First-principles data

## CoO in I-4m2, no. 119, +3.6% shear deformation between [110] and [001]
PBE results
magnetic moment per atom: 0.0 μ_B/atom